r²SCAN+rVV10 gives the reaction AsH2C(CH3)3(g) → AsHC(CH3)3* + H* (dissociative adsorption) at the two atoms of one dimer (bare As and bare As) on clean GaAs(001) with the β2(2×4) reconstruction (for a top dimer in a 2.55 nm² periodic cell) a length of the new As-As bond in the product of 2.53 Å and a length of the new H-As bond in the product of 1.51 Å.